{"formula": "bare cubic TaN(100), distorted", "case": "F atom (bonded to Ta of the surface) of reacted CF (split into C (on N and Ta) and F (on Ta)), coverage 0.65 per nm²", "xc": "PBEsol ΔSCF on r2SCAN+rVV10 geometries", "remark": "not checked against measurements; the thin slab distorts; the surface is metastable, as it has a lower form; the slab is probably too thin, so it may be 0.4 eV off; other products may be lower", "BE(F 1s) + Φ(adsorbate-free surface) − BE(F 1s, F bonded to H in HF gas) [eV]": -6.56}
{"formula": "Si(110) with a full monolayer of H, one bound to each top Si atom", "case": "F atom (in F2HN, which has no bond to the surface; bonded to N; one of 2 alike) of reacted NF3 (split into F2HN (with H from the slab, with no bond to the surface) and F (on Si)), at a coverage of 0.80/nm²", "xc": "HSE06 ΔSCF on r2SCAN+rVV10 geometries", "remark": "not checked against measurements; other products may be lower; less sure, as electrons probably drifted into a level that the hole pulls down", "ΔBE(F 1s) vs. F bonded to N in NF3(g) [eV]": -2.64}
{"formula": "GaN (gallium nitride)", "case": "F–Sc complex (F(i)–Sc(Ga)), charge -1, atom: F with 1 Sc at 1.97 Å, 2 Ga at 2.01 Å and 6 N at 2.32 to 2.47 Å, part of the defect", "xc": "PBEsol ΔSCF on r2SCAN geometries", "remark": "such values missed their lab check, which had only other elements", "F 1s binding energy minus that of fluorine substituting for nitrogen in charge state +2 [eV]": -3.13}
{"formula": "clean (111) surface of platinum", "case": "F atom (bonded to Pt of the surface; F-surface Pt 1.95 Å) of reacted ClF3 (split into ClF (on Pt) and 2 × F (on Pt)), at a coverage of 0.94/nm²", "xc": "r2SCAN ΔSCF on r2SCAN+rVV10 geometries", "remark": "not checked against measurements; other products may be lower", "ΔEB(F 1s) + Φ(adsorbate-free surface), relative to the average over 3 F bonded to Cl in gaseous ClF3 [eV]": -6.02, "initial-state part of the F 1s shift (relative to F bonded to Cl in gaseous ClF3, a mean over 3 such atoms, after adding the adsorbate-free surface's work function) [eV]": -2.52, "final-state (screening) part of the F 1s shift (relative to F bonded to Cl in gaseous ClF3, a mean over 3 such atoms, after adding the adsorbate-free surface's work function) [eV]": -3.50}
{"formula": "HfO2(-111) (monoclinic, clean surface)", "case": "F atom (bonded to C; one of 2 alike) of intact adsorbed CHF3, at a coverage of 0.76/nm²", "xc": "r2SCAN ΔSCF on r2SCAN+rVV10 geometries", "remark": "not checked against measurements", "ΔBE(F 1s) vs. F bonded to C in CHF3(g) [eV]": -0.37, "ΔBE_initial(F 1s) vs. F bonded to C in CHF3(g) [eV]": 0.81, "final-state effect on the F 1s core-electron binding energy shift from F bonded to C in gaseous CHF3 [eV]": -1.18}
{"formula": "β-gallium oxide", "case": "F–Ca complex (F(O)–Ca(Ga)), charge 0, on the O site with 3 Ga at 1.84 to 1.94 Å and the Ga site with 6 O at 1.94 to 2.07 Å, atom: F with 2 Ga at 1.91 to 2.15 Å and 1 Ca at 2.25 Å, part of the defect", "xc": "HSE06 ΔSCF on r2SCAN geometries", "remark": "such values missed their lab check, which had only other elements", "F 1s binding energy minus that of fluorine substituting for oxygen in charge state +1 [eV]": -0.34}
{"formula": "clean (0001) surface of ruthenium", "case": "F atom (bonded to S, and to Ru of the surface; one of 2 alike) of intact adsorbed SF4, at a coverage of 0.99/nm²", "xc": "RPBE ΔSCF on r2SCAN+rVV10 geometries", "remark": "not checked against measurements; at best metastable, as a reacted form is lower", "EB(F 1s) plus adsorbate-free surface work function, minus EB of F bonded to S in gaseous SF4 (F–S 1.66 Å) [eV]": -3.99}
{"formula": "hydroxylated anatase TiO2(001) slab with 4.7 terminally bound OH per nm² of surface", "case": "F atom (bonded to Mo, and to Ti of the surface; F-Mo 2.06 Å, F-surface Ti 2.07 Å) of intact adsorbed MoF6, at a coverage of 0.78/nm²", "xc": "r2SCAN ΔSCF on r2SCAN+rVV10 geometries", "remark": "not checked against measurements; the real surface's full reconstruction is left out; at best metastable, as a reacted form is lower", "ΔBE(F 1s) vs. F bonded to Mo in MoF6(g) [eV]": -2.56, "ΔBE_initial(F 1s) vs. F bonded to Mo in MoF6(g) [eV]": -1.25, "final-state effect on the F 1s core-electron binding energy shift from F bonded to Mo in gaseous MoF6 [eV]": -1.31}
{"formula": "bare monoclinic ZrO2(-111)", "case": "F atom (in F3S; bonded to S, and to Zr of the surface; F-S 1.81 Å, F-surface Zr 2.29 Å) of reacted SF4 (split into F3S (on O and Zr) and F (on Zr)), coverage 0.75 per nm²", "xc": "r2SCAN ΔSCF on r2SCAN+rVV10 geometries", "remark": "not checked against measurements; other products may be lower", "EB(F 1s) minus mean EB of the 4 F bonded to S in gaseous SF4 [eV]": -3.04, "ΔBE_i(F 1s) vs. gas-phase SF4 (F bonded to S), mean over 4 such atoms [eV]": -0.81, "final-state (screening) contribution to the F 1s binding-energy shift relative to F bonded to S in gaseous SF4, averaged over 4 such atoms [eV]": -2.23}
{"formula": "Ge(100)-(2×1) slab with one OH at the same end of every dimer in a row and one H at the opposite end", "case": "F atom (bonded to Ge of the surface; F-surface Ge 1.80 Å) of reacted ClF3 (split into ClF (with no bond to the surface) and 2 × F (on Ge)), at a coverage of 0.78/nm²", "xc": "HSE06 ΔSCF on r2SCAN+rVV10 geometries", "remark": "not checked against measurements; other products may be lower", "EB(F 1s) minus mean EB of the 3 F bonded to Cl in gaseous ClF3 [eV]": -3.83}
{"formula": "α-cristobalite SiO2(101) surface with 2.4 OSi(CH3)3 and 2.4 OH groups per nm²", "case": "F atom (in a molecule with no bond to the surface; bonded to Cl) of intact adsorbed ClF3, at a coverage of 0.61/nm²", "xc": "HSE06 ΔSCF on r2SCAN+rVV10 geometries", "remark": "not checked against measurements; one of several forms of this termination; at best metastable, as a reacted form is lower; less sure, as electrons probably drifted into a level that the hole pulls down; a charge-transfer final state, so the main line may lie higher", "F 1s BE relative to that of F bound to Cl in ClF3 vapor (1.61 Å from the adjacent heavy atom) [eV]": -2.53}
{"formula": "adsorbate-free hexagonal La2O3(0001)", "case": "F atom (bonded to 3 La of the surface; F-surface La 2.38 to 2.55 Å) of reacted NF3 (split into NO (with O from the slab, on La and O) and 3 × F (on La)), at a coverage of 0.83/nm²", "xc": "PBEsol ΔSCF on r2SCAN+rVV10 geometries", "remark": "not checked against measurements; other products may be lower; a little less sure, as it converged slowly", "ΔBE(F 1s) vs. F bonded to N in NF3(g) [eV]": -5.64}
{"formula": "bare AlN(10-10)", "case": "F atom (bonded to C, and to Al of the surface; F-C 1.50 Å, F-surface Al 1.95 Å) of intact adsorbed hexafluoroacetylacetone (enol), coverage 1.08 per nm²", "xc": "HSE06 ΔSCF on r2SCAN+rVV10 geometries", "remark": "not checked against measurements; at best metastable, as a reacted form is lower", "F 1s binding energy minus that of F bonded to C in gaseous hexafluoroacetylacetone at 1.32 Å from its non-hydrogen neighbor [eV]": -1.71}
{"formula": "hydroxylated α-Al2O3(0001), with 15.3 bridging OH per nm²", "case": "F atom (in a molecule with no bond to the surface; bonded to H; accepting 2 H bonds from O, donating an H bond to O) of intact adsorbed HF, coverage 0.73 per nm²", "xc": "HSE06 ΔSCF on r2SCAN+rVV10 geometries", "remark": "not checked against measurements", "ΔBE(F 1s) vs. F bonded to H in HF(g) [eV]": -4.64}
{"formula": "TiN(111) with a complete NH monolayer at the would-be N positions", "case": "F atom (bonded to Ti of the surface) of adsorbed atomic F, at a coverage of 1.08/nm²", "xc": "PBEsol ΔSCF on r2SCAN+rVV10 geometries", "remark": "not checked against measurements; an idealized termination; a bond of the surface opens; the hole is probably overscreened in this small cell", "BE(F 1s) + Φ(adsorbate-free surface) − BE(F 1s, F bonded to H in HF gas) [eV]": -6.20}